Computed values

[TASK] orthorhombic PtIr3Ge2Si2 [Amm2]: average DOS within approximately ±0.2 eV of the Fermi level = 0.473 states/eV per atom
[DFT-LDA] tetragonal HfWNbC3 [I4mm]: average DOS within approximately ±0.2 eV of the Fermi level = 0.385 states/eV per atom
[GGA-PBEsol] cubic MnFeIn2 [Fm-3m]: average DOS within approximately ±0.2 eV of the Fermi level = 1.044 states/eV per atom, mean carrier speed at the Fermi energy = 3.147 10⁵ m/s, spin polarization ratio near the Fermi energy = -58.81 %, largest on-site spin moment = 3.254 μ_B
[DFT-LDA] orthorhombic HfPtSi [Imm2]: average DOS within approximately ±0.2 eV of the Fermi level = 0.498 states/eV per atom, relative energy vs. the Pnma polymorph = 66.80 meV per atom
[HSE] hexagonal WRh3 [P63/mmc]: average DOS within approximately ±0.2 eV of the Fermi level = 0.602 states/eV per atom
[r²SCAN] tetragonal TiIrAgAl6 [P4mm], on the lattice of TiIrCuAl6: average DOS within approximately ±0.2 eV of the Fermi level = 0.357 states/eV per atom
[r2SCAN+SOC] orthorhombic VMo5 [Cmmm]: average DOS within approximately ±0.2 eV of the Fermi level = 0.498 states/eV per atom
[r²SCAN] orthorhombic ordered Ti0.5Hf0.5Ga0.5Al0.5 [Pmmm]: average DOS within approximately ±0.2 eV of the Fermi level = 0.637 states/eV per atom, mean carrier speed at the Fermi energy = 4.885 10⁵ m/s